Simulation summary

We ran AM05 on PdLa3Ba (Pm-3m, #221) and found that its average DOS within approximately ±0.2 eV of the Fermi level is 2.268 states/eV per atom.

When BaGeO3 (R-3, #148) (+1% biaxial strain in the (11-20) plane) is calculated with r2SCAN, the lattice constant c is 17.60 Å, the density is 5.980 g/cm3, the average nearest-neighbour interatomic distance is 2.040 Å, the distance from barium to the closest atom in its first coordination shell is 2.495 Å, the longest center-to-vertex distance in the Ba coordination polyhedron is 2.501 Å and the out-of-plane strain ε⊥ for the (11-20) orientation is -0.774 %. Experimentally, unstrained BaGeO3 (hexagonal) has a density of 4.73 g/cm³.

When NiLaCa (I4mm, #107) is calculated with r2SCAN, the ΔHf is -0.08 eV/atom.

We ran PBEsol+DMFT on AlMoV2 (Immm, #71) and found that its largest paramagnetic-state d-shell local moment at long times is 0.455 μ_B, its largest instantaneous d-electron local moment is 1.936 μ_B and its quasiparticle mass enhancement is 1.417.